[r²SCAN] FeCoNi2 (I4/mmm), +2.4% biaxial strain in the (001) plane: D(E) averaged from about 0.2 eV below to about 0.2 eV above E_F = 0.617 states/eV per atom, mean Fermi velocity ⟨v_F⟩ = 4.056 10⁵ m/s, near-E_F spin polarization = -55.24 %, maximum local spin moment = 3.019 Bohr magnetons, energy relative to the unstrained structure = 11.12 meV per atom, ⟨σ_∥⟩ (tension positive) = 6.358 GPa
[SCAN] WCo2Al3 (P4/mmm): D(E) averaged from about 0.2 eV below to about 0.2 eV above E_F = 0.513 states/eV per atom
[PBEsol+SOC] PtNi2Cu2Al5 (P4mm): D(E) averaged from about 0.2 eV below to about 0.2 eV above E_F = 0.310 states/eV per atom
[optB88-vdW] FeSn4 (P4/mcc) (remark: doubtful): D(E) averaged from about 0.2 eV below to about 0.2 eV above E_F = 0.426 states/eV per atom